First-principles data

rev-vdW-DF2 predicts that the reaction Cu(Me-amd)* → Cu* + Me-amd* on Al-terminated θ-CuAl2(001) precovered with 15.7 Al per nm² (1.46 nm² cell, Me-amd: N,N'-dimethylacetamidinate) has a length of the breaking Cu-N bond in the transition state of 2.06 angstrom, an absolute value of the transition-state imaginary frequency, frozen slab of 62 1/cm, a transition-state net Bader charge of the adsorbate of -1.65 e and a ΔZPE‡ (forward) of -0.02 eV.